Calculated properties

## WO2Br adsorbed on W(110)
rev-vdW-DF2 results
ΔE_ZPE,ads: 0.02 eV
total net Bader charge summed over the adsorbate atoms: -1.48 e
ΔΦ upon adsorption (1 adsorbate per 1.14 nm²): 0.33 eV
harmonic ν_max of the adsorbate: 696 1/cm

## low-density amorphous InGaZnO4 (5.53 g/cm³), O atom (bonded to 1 In, 1 Ga and 2 Zn; 3.77 Å from the defect) at an O vacancy (charge 0; the missing O was bonded to 3 In and 1 Zn; nearest metals In at 1.7 Å, Zn at 2.0 Å, In at 2.5 Å, In at 2.9 Å and In at 2.9 Å)
DFT-r2SCAN results
remark: such values missed their lab check; a learned potential made the glass
¹⁷O C_Q: 2.26 MHz
electric field gradient asymmetry parameter: 0.33

## non-crystalline In–Ga–Zn oxide with [In]:[Ga]:[Zn] = 3:1:2, Ga atom (bonded to 4 O; to 5 O without the defect; 2.40 Å from the defect) at an O vacancy (charge +2; the missing O was bonded to 2 In, 1 Ga and 1 Zn; nearest metals In at 2.1 Å, In at 2.3 Å, Ga at 2.4 Å, Zn at 2.9 Å and Ga at 3.3 Å)
LAK on r2SCAN geometries results
remark: such values missed their lab check; a learned potential made the glass; includes a lasting rearrangement of the glass
⁷¹Ga quadrupole coupling constant (C_Q): 12.2 MHz

## bare Mo(110), HfCl4 adsorbed on a full inhibitor layer of bis(dimethylamino)dimethylsilane (bound by SiMe2(NMe2)2 → SiC6H17N2* + ½ H2; 2.0 per nm²), 1.54 nm² cell
transition-state theory on optB88-vdW//r2SCAN+rVV10 results
remark: not checked against measurements; it binds more strongly between the inhibitors; rates may be too high at low temperature; with estimated vibrations
Arrhenius activation energy Ea,des for desorption of the intact molecule, T = 250 °C: 0.53 eV
log10[k_des,mol (s⁻¹)] at 150 °C: 10.2
log10[k_des,mol (s⁻¹)] at 250 °C: 11.4
log10[k_des,mol (s⁻¹)] at 350 °C: 12.2

## wurtzite Al0.75Sc0.25N with Zn on 2.08% of the cation sites and Si on 2.08% of the cation sites, stress-free, one quasi-random Al34Sc12SiZnN48 cell, lowest unconstrained path found for polarization reversal in 48 formula units
HSE06 on r2SCAN+rVV10 geometries results
theoretical E_gap (at the transition state): 4.1 eV

## the second intermediate in the aqueous cleavage of the Si-O bond of SiF3-OSO2OH (a cluster model of SiO2 in sulfuric acid) by F⁻, 3 further explicit waters, etchant at 1 mol/L, associative path; at this point: adduct
B3LYP-D4/C-PCM results
d(Si–O) for the bond to the leaving group: 1.806 Å

## theta-tantalum nitride, substitutional Pt on the Ta site
DFT-r2SCAN results
remark: not checked against measurements
relaxation volume ΔV_rel: 2.2 Å3
slope of the defect formation energy versus biaxial strain in the (001) plane (tensile positive): -122 meV/%
∂E_form/∂ε for [100] uniaxial loading with free lateral relaxation, tensile strain positive: -43 meV/%

## bare MgO(100), surface Mg atom (bonded to 5 O, and to O of the adsorbate; 0.1 Å above the adsorbate-free surface's top heavy atom; one of 2 alike) beside intact adsorbed MoO2Cl2, coverage 0.71 per nm²
r2SCAN+rVV10 results
remark: a bond of the surface opens
shortest Mg–O bond length: 2.00 Å
longest Mg–O bond length: 2.34 Å
Mg–O bond length to the adsorbate: 2.13 Å